Computed values

[HSE06 on r²SCAN geometries] low-density a-InGaZnO4 model with ρ = 5.24 g·cm⁻³, O atom (bonded to 1 In and 2 Zn at 1.87 to 2.02 Å), pristine, quenched model 3 (remark: such values missed their lab check; a learned potential made the glass): ¹⁷O quadrupole coupling C_Q (eQV_zz/h) = 5.53 MHz